{"compound": "ZnCd2Te3", "space_group": "P3m1", "method": "DFT-r2SCAN", "volume per atom [Å^3/atom]": 33}